According to PBE+D3, Ga4AsN3 (No. 215) has a theoretical gap between filled and empty levels of 0.000 eV.

According to DFT-HSE06, a neutral missing As atom (VAs) (next to 3 Al and 1 In) in InGaAlAs3 (No. 156) (calculated in a cell of 24 atoms) (remark: doubtful: the step to a band edge, which was taken from another method's bands, may not hold here) has a theoretical gap between filled and empty levels of 0.000 eV.